r2SCAN run on BaMg2O3 (Immm), Br atom occupying an O lattice site (BrO) (6-fold site), 6.67% Br finished: lattice constant a = 3.646 Å, b = 4.218 Å, lattice parameter c = 11.00 Å, average distance from the impurity site to the 2 nearest atoms = 2.498 Å, change in average atomic volume = 6.602 %
r2SCAN run on AgInTe2 (I-42d), Fe atom occupying an Ag lattice site (FeAg), 1 in 8 finished: lattice constant a = 6.488 Å, lattice parameter c = 12.85 Å, average distance from the impurity site to the 4 nearest atoms = 2.648 Å, change in average atomic volume = -0.890 %
r2SCAN run on Sc2In3 (P4/m) finished: lattice constant a = 7.160 Å, lattice parameter c = 4.406 Å
PBEsol run on Sc3RuAg2, slab cut parallel to the (110) plane, about 9 Å thick (on the ordered crystal's own axes) finished: lattice constant a = 4.587 Å, b = 10.34 Å, mean nearest-neighbour distance = 2.754 Å, vertical distance between the top and bottom atoms = 7.017 Å
r2SCAN run on ZnTe, Sn atom occupying a Zn lattice site (SnZn), 1 in 16 finished: lattice constant a = 6.179 Å, average distance from the impurity site to the 4 nearest atoms = 3.025 Å, change in average atomic volume = 3.255 %
PBEsol run on ordered LaP0.5As0.5 (P4/mmm) finished: lattice constant a = 4.275 Å, lattice parameter c = 6.043 Å
r2SCAN run on Co2ZrSi2 (I4/mmm) finished: lattice constant a = 3.718 Å, lattice parameter c = 9.607 Å
r2SCAN run on Ca2BiS (R-3m), P atom occupying a S lattice site (PS), 1 in 7 finished: lattice constant a = 4.076 Å, lattice parameter c = 23.46 Å, average distance from the impurity site to the 6 nearest atoms = 2.804 Å, change in average atomic volume = 1.750 %
r2SCAN run on ordered Ta0.5Nb0.5N (P-3m1) finished: lattice constant a = 2.917 Å, lattice parameter c = 17.62 Å
r2SCAN run on Pt5Sn (C2/m) finished: lattice constant a = 8.751 Å, b = 4.059 Å, lattice parameter c = 5.634 Å
r2SCAN run on PdAu4In2 (Cmmm) finished: lattice constant a = 7.739 Å, b = 8.674 Å, lattice parameter c = 4.031 Å
r2SCAN run on Ca2Ni3As4 (P4mm) finished: lattice constant a = 4.057 Å, lattice parameter c = 9.615 Å
r2SCAN run on Mn2AuC (R-3m) finished: lattice constant a = 2.925 Å, lattice parameter c = 19.74 Å
HSE06 run on PdPbF6 (R-3m) finished: lattice constant a = 7.362 Å, lattice parameter c = 7.022 Å, theoretical density = 6.464 g/cm^3, mean nearest-neighbour distance = 2.007 Å, min. internuclear distance = 1.899 Å
r2SCAN run on La6Sb5Se (C2/m), Y substituting for La (site 1 of 2), 1 in 18 finished: lattice constant a = 7.933 Å, b = 13.72 Å, lattice parameter c = 7.933 Å, average distance from the impurity site to the 6 nearest atoms = 3.168 Å, change in average atomic volume = -0.823 %
r2SCAN run on CoPdZn6 (P4/mmm), Au atom occupying a Pd lattice site (AuPd), 1 in 4 finished: lattice constant a = 3.744 Å, lattice parameter c = 7.572 Å, average distance from the impurity site to the 12 nearest atoms = 2.733 Å, change in average atomic volume = 0.942 %